First-principles data

| crystal | symmetry | case | theory | result |
|---|---|---|---|---|
| ScIn4N5 | #119 | - | DFT (PBEsol) | lowest optical phonon at the zone centre (negative if imaginary) 74.74 cm⁻¹ |
| BiTeF | P63mc | - | DFT (PBEsol) | lowest optical phonon at the zone centre (negative if imaginary) 11.73 cm⁻¹; mean electronic relative permittivity 9.520; long-wavelength refractive index (mean over directions) 3.086 |
| CdInGaSe2Te2 | #5 | at 4 GPa | r2SCAN meta-GGA | lowest optical phonon at the zone centre (negative if imaginary) 48.71 cm⁻¹; mean electronic relative permittivity 7.903; long-wavelength refractive index (mean over directions) 2.811 |
| NaYO2 | I41/amd | - | DFT (PBEsol) | lowest optical phonon at the zone centre (negative if imaginary) 82.71 cm⁻¹; mean lattice thermal conductivity at 300 K 8.531 W/(m K); lattice thermal conductivity across the c axis at 300 K 9.463 W/(m K); lattice thermal conductivity along the c axis at 300 K 6.669 W/(m K); mean lattice thermal conductivity at 300 K with a single isotope of each element 8.533 W/(m K) |